[r2SCAN meta-GGA] AgAuI2In2N2 in No. 5 (remark: doubtful: it includes the strain energy of another functional's geometry): excess enthalpy over a mechanical mixture of I212121 AgInNI and I212121 AuInNI = -6.968 meV per atom